DD-PBE0 on HSE06 geometries run on monoclinic HfO2, S_O-F_i pair, charge 0, spin 1/2, on the O site with 3 Hf at a mean 2.08 Å, about C1 symmetry, nucleus: Hf with 7 O at 2.10 to 2.25 Å and 1 S at 2.55 Å, 2.55 Å from the atom with the most spin (remark: this charge is never the stable one; the isotropic part lacks core polarization) finished: isotropic ¹⁷⁷Hf hyperfine coupling a = -11.1 MHz, axial ¹⁷⁷Hf hyperfine coupling b (A∥ = a + 2b) = 0.58 MHz